[HSE06] Gd2MgSiO6 (P2_1/c, No. 14): calculated Eg^dir = 7.07 eV
[HSE06] CsGaSb2 (P4_2/mnm, No. 136): calculated Eg^dir = 1.84 eV, calculated SOC-corrected band gap = 1.61 eV
[HSE06] monoclinic Ag3VO4: calculated Eg^dir = 2.46 eV, calculated SOC-corrected band gap = 2.04 eV
[HSE06+D3] wurtzite ZnS: calculated Eg^dir = 3.53 eV, density = 4.20 g/cm^3, formation energy with respect to competing phases = -538 meV/atom; vs lab value: band gap = 3.91 eV (2H, 2 K, gap at Gamma), density = 4.089 g/cm³ (wurtzite 2H, X-ray density)
[HSE06] BeGaPSe (R3m): calculated Eg^dir = 3.44 eV, calculated SOC-corrected band gap = 2.28 eV
[HSE06] LaTiClF6 (Pnma, No. 62): calculated Eg^dir = 4.51 eV, calculated SOC-corrected band gap = 4.48 eV
[HSE06] BeMoN2 (P6_3mc, No. 186): calculated Eg^dir = 1.91 eV
[HSE06] FeSbO4 (P2/c, No. 13): calculated Eg^dir = 3.82 eV, density = 5.44 g/cm^3, formation energy with respect to competing phases = 44 meV/atom; vs lab value: FeSbO4 (rutile, P42/mnm): density = 6 g/cm³ (powder)